DFT results

At the r2SCAN+rVV10 level, TlLaSe2 (R-3m) shows a formation energy per atom of -1.65 eV per atom.

According to r2SCAN, the (001) facet of Fe₃Pd₁₃ (P4/mmm, no. 123) has an E_surf of 1.68 J m⁻².

According to r2SCAN, SnF₃ (Fm3̄m, no. 225) has a formation energy per atom of -2.57 eV per atom.

At the r2SCAN level, LiPt7 (Fm-3m) shows a formation energy per atom of -0.27 eV per atom.

According to r2SCAN, NaInSi₂O₆ (C2/c, no. 15) has a magnetic moment of 0.00 μ_B/atom.

At the r2SCAN level, ZnIn₂GeN₄ (I4̄2m, no. 121) shows an atomic volume of 13.4 Å³/atom.

According to r2SCAN+rVV10, CsGa₂ (P2₁/m, no. 11) has a magnetic moment of 0.00 μ_B/atom.

According to PBEsol+DMFT at 600 K, paramagnetic, monoclinic FePO4 (P21/c) has a highest DMFT-calculated instantaneous local moment along the quantization axis of 4.76 μB and a largest dynamically screened local magnetic moment along a single axis in the paramagnetic phase (DMFT) of 4.70 μB.